DFT results

| Formula | Space group | System | Theory | Remark | Defect formation energy [eV] |
|---|---|---|---|---|---|
| La2CoAl8 | P4/mmm, No. 123 | neutral Al monovacancy (VAl) (site 3 of 3), relative to the pure elements, supercell of 33 atoms | PET-OMat-S (machine-learned potential) | - | 1.53 |
| CaNi5 | P6/mmm, No. 191 | neutral Ca monovacancy (VCa), Ni-rich environment, 36 atoms per supercell | HSE06 | doubtful: it includes the strain energy of another functional's geometry | 0.85 |